Simulation summary

transition-state theory on rev-vdW-DF2//r2SCAN+rVV10 run on amorphous SiO2 with 4.1 OH per nm², (cyclopentadienyl)indium adsorbed on a full inhibitor layer of (dimethylamino)trimethylsilane (bound by SiMe3(NMe2) + H* → SiC3H9* + C2H7N; 2.8 per nm²), less one molecule per cell,, 1.45 nm² cell, gas at 10 Pa (remark: not checked against measurements; one patch of a glass that a learned potential made; the slab has a lower form; with estimated vibrations) finished: base-10 logarithm of the equilibrium fractional coverage of the intact adsorbate at 250 °C, without reactions = -7.7
PBE0-D3(BJ) on r2SCAN+rVV10 geometries run on amorphous SiOCN with 11% H (modelled as Si40O40N18C10H14), one H2O molecule, at one cell's lowest site, centred 1.89 Å from the nearest atom of the undisturbed glass, closest contact O to H 1.82 Å (remark: not checked against measurements; the glass is a bond-switching model; for the intact gas, which may also react with the glass) finished: energy of solution from the gas phase (negative if energetically favourable) = -0.61 eV
r2SCAN meta-GGA run on a-InGaZnO (In:Ga:Zn = 1:3:2), O atom (bonded to 1 Ga and 2 Zn; 3.04 Å from the defect) at interstitial H (charge +1; as a hydroxyl; nearest metals Zn at 2.2 Å, Zn at 2.4 Å, Ga at 2.4 Å, Zn at 2.5 Å and Zn at 2.5 Å) (remark: such values missed their lab check; a learned potential made the glass) finished: ¹⁷O quadrupole coupling C_Q (eQV_zz/h) = 5.56 MHz, quadrupolar asymmetry parameter η_Q = 0.64
DFT-LDA run on P21/c Hf0.5Zr0.5O2 with 6.25% of the cations replaced by Ga, charge-balanced by O vacancies at 1.56% site concentration, epitaxially strained to the (111) plane of the polar phase at +2% biaxial strain, in its own lowest-energy orientation, single Hf15Zr15Ga2O63 SQS (remark: not checked against measurements) finished: pseudocubic short-axis length = 4.903 Å, second-longest pseudocubic lattice parameter = 5.064 Å, pseudocubic long-axis length = 5.245 Å
r2SCAN+rVV10 run on a-As2Se3, reaction As-Se + H2O → As-OH + H-Se of one molecule with one As-Se bond, one bond selected for low E_TS, r = 2.52 Å, CN(attacked As) = 3 Se, CN(leaving Se) = 2 As, θ(As–Se–As) = 87° (remark: this method missed its lab check on reaction energies; a learned potential made the glass; includes a lasting rearrangement of the glass) finished: reaction energy relative to the gas-phase molecule and the pristine glass (negative = exothermic) = 0.23 eV
transition-state theory on rev-vdW-DF2//r2SCAN+rVV10 run on bare Ru(0001), reaction Ru(chd)(CO)3 → Ru(chd)(CO)2* + CO* (Ru(chd)(CO)3 = tricarbonyl(1,3-cyclohexadiene)ruthenium) at a full inhibitor layer of 3-hexyne (bound by hexyne → C6H9* + ½ H2; 3.2 per nm²), 1.57 nm² cell, gas at 10 Pa (remark: not checked against measurements; a higher saddle may lie on the way; from a constrained structure, not a true saddle; with estimated vibrations) finished: log10 of the site-normalized net reaction rate in s⁻¹ at 150 °C, with competing channels neglected = -19.3, log10 of the site-normalized net reaction rate in s⁻¹ at 250 °C, with competing channels neglected = -16.4, log10 of the site-normalized net reaction rate in s⁻¹ at 350 °C, with competing channels neglected = -14.9
RPBE run on diffusion of the Al self-interstitial along the coincidence interface of Al3Sc(111) with Ti-terminated TiN(111), periodic interface cell with 1:4 surface cells, 0° between the lattices, TiN strain -3.4% × -3.4% (remark: the same calculation in r2SCAN missed its lab check; an idealized interface) finished: segregation energy referenced to the identical defect in bulk Al3Sc (negative values favor segregation) = -0.58 eV
r2SCAN meta-GGA run on Mo Σ7 (321)[-111] symmetric tilt GB (bcc) containing Cu, substitutional at a Mo site 2.0 Å from the GB plane, one solute per 0.93 nm² (remark: this method missed its lab check) finished: energy of the segregated solute minus that of the solute on a substitutional site in bulk Mo = -0.44 eV
transition-state theory on r2SCAN+rVV10 run on a-Si3N4 with 4.3 NH2/nm² and 4.3 NH/nm², tricarbonyl(2,3-dimethylbutadiene)ruthenium adsorbed, simulation cell cross-section 1.16 nm² (remark: not checked against measurements; one patch of a glass that a learned potential made; the slab has a lower form) finished: k_B T² d ln k_des/dT for molecular desorption at 250 °C = 0.67 eV, log10 of the frequency factor for molecular desorption in s⁻¹ at 250 °C = 17.9, log10 of the molecular desorption rate constant in s⁻¹ at 150 °C = 9.8, log10 of the molecular desorption rate constant in s⁻¹ at 250 °C = 11.4, log10 of the molecular desorption rate constant in s⁻¹ at 350 °C = 12.4, log10 of the molecular desorption rate constant in s⁻¹ at 450 °C = 13.2
PBEsol + Landauer transport run on P at the Σ9 symmetric tilt GB in fcc Cu with boundary plane (221) and tilt axis [1-10], substitutional at Cu site, 2.61 solute atoms/nm² (remark: the same calculation in r2SCAN missed its lab check on pure metals' clean boundaries; may not be converged) finished: solute-induced increase in specific grain boundary resistance = 0.141 fΩ m², specific resistance = 0.387 fΩ m², mean electron reflectance = 30.6 %, ballistic Landauer conductance per unit area = 0.7904 ×10¹⁵ S/m²
r2SCAN (VASP) run on cubic Au [#225], Au-site Hf at the (111) ISF (remark: this method missed its lab check) finished: Δγ per 1% of sites (dilute random solution estimate) = 2.6 mJ/m²
transition-state theory on r2SCAN+rVV10 run on bare W(110), reaction Mo(CO)6 → Mo(CO)5* + CO* at a full inhibitor layer of hexafluoroacetylacetone (enol) (bound by Hhfac → C5HO2F6* + ½ H2; 2.0 per nm²), 1.48 nm² cell, gas at 10 Pa (remark: not checked against measurements; from a constrained structure, not a true saddle; the inhibitors move aside, over an unknown barrier; the top may be a constrained point on the way into the layer; with estimated vibrations) finished: activation energy of the reaction from the adsorbed state, from the local Arrhenius slope at 250 °C = 0.54 eV, log10 of the prefactor of the reaction from the adsorbed state in s⁻¹ at 250 °C = 13.5, log10 of the rate constant from the adsorbed state in s⁻¹ at 250 °C = 8.2, log10 of the backward rate constant (s⁻¹) at 250 °C = 2.5, log₁₀ of the forward reaction rate per surface site (s⁻¹) at 250 °C, back reaction ignored = 0.7